Computed values

BiSbTe3 (P2/m), Ti on Bi's site; the study of a defect in HSE06 (with r2SCAN+rVV10's lattice and size correction); HSE06 donor ionization energy 0.58 eV; HSE06-calculated depth ΔE of the deepest defect level from the closer of Ec and Ev 0.06 eV
Zn2CdS3 (No. 9), Zn-site Fe (Fe_{Zn}); the study of a defect in HSE06 (with r2SCAN's lattice and size correction); HSE06 donor ionization energy 2.11 eV; HSE06-calculated depth ΔE of the deepest defect level from the closer of Ec and Ev 0.72 eV